Calculated properties

compound; space group; case; theory; remark; formation enthalpy [eV]
tetragonal PtNi2Ga; No. 119; V(Ni)^0 center (site 1 of 2), 32-atom cell, chemical potentials of the pure elements; r2SCAN; -; 0.81
trigonal PdNiCuIn2; No. 156; In(Pd)^0 center, 30-atom cell, chemical potentials of the pure elements; r2SCAN-L; doubtful: it includes the strain energy of another functional's geometry; 0.59
trigonal Mg3Zn8Sn; No. 156; H(i)^0 center, 36-atom cell, chemical potentials of the pure elements; r2SCAN; -; 0.78
rhombohedral Fe6Co; No. 166; V(Fe)^0 center (next to 8 Fe), Co-rich limit, 28-atom supercell; HSE06; doubtful: it includes the strain energy of another functional's geometry; 0.63
Pb4Cd3S7; Cm; neutral H interstitial, 42-atom cell, from the pure elements; r2SCAN+rVV10; doubtful: it includes the strain energy of another functional's geometry; 1.63
orthorhombic MnPt3O6; No. 65; V(Pt)^0 center (6-fold site), 30-atom cell, chemical potentials of the pure elements; LDA; "not the ground state; doubtful: it includes the strain energy of another functional's geometry"; 1.58
trigonal Cs2CoS2F; No. 164; V(S)^0 center, 24-atom cell, chemical potentials of the pure elements; HSE06; doubtful: it includes the strain energy of another functional's geometry; 1.21
Pb8Se3Te5; P2/m; neutral Se interstitial, 32-atom cell, from the pure elements; vdW-DF3-opt1; doubtful: it includes the strain energy of another functional's geometry; 1.32
SbAsO3; -; As(Sb)^0 center in a sheet, 30-atom cell, chemical potentials of the pure elements; HSE06; -; 0.23
tetragonal CaCuO2; No. 123; Li(i)^0 center, 32-atom cell, chemical potentials of the pure elements; HSE06; doubtful: it includes the strain energy of another functional's geometry; 0.23
monoclinic Mg3Pb3S4Se2; No. 5; V(Mg)^0 center (next to 2 S and 2 Se), 36-atom cell, chemical potentials of the pure elements; HSE06; doubtful: it includes the strain energy of another functional's geometry; 4.03
cubic TaRhNi4; No. 216; V(Ni)^0 center, 24-atom cell, chemical potentials of the pure elements; LDA; doubtful: it includes the strain energy of another functional's geometry; 2.16
orthorhombic FeCl4; No. 65; V(Cl)^0 center (1-fold site), Fe-rich limit, 40-atom supercell; SevenNet-l3i5 (machine-learned potential); doubtful: it includes the strain energy of another functional's geometry; -0.49
tetragonal Pb7SSe4Te2; No. 107; V(Pb)^0 center (site 3 of 7), 28-atom cell, chemical potentials of the pure elements; AM05; doubtful: it includes the strain energy of another functional's geometry; 1.45
Al6PAs5; P-4m2; neutral As-on-Al antisite (site 2 of 3), 48-atom cell, from the pure elements; PBEsol; -; 2.23
monoclinic HfTi2O6; No. 8; V(Ti)^0 center (site 1 of 2), 36-atom cell, chemical potentials of the pure elements; PBEsol; -; 15.05